crystal & symmetry & case & method & E$_{vac}$ − E$_{CBM}$ [eV] \\
\hline
Se$_2$O$_5$ & P2$_1$/c, monoclinic & (100)-oriented surface, outermost layer 2 O, subsurface 3 O, from the bulk band edges & DFT-HSE06 & 4.5 \\